Simulation summary

At the PET-MAD-S 1.6 (machine-learned potential) level, the (001) surface of Nb5GaSn2 (space group C2/c) (11.5 Å film) shows a surface energy γ of 1.98 J/m2.
At the DFT (r2SCAN) level, the (11-20) surface of BaSrPBr (space group R3m) (9.0 Å film) shows a surface energy γ of 0.66 J/m2.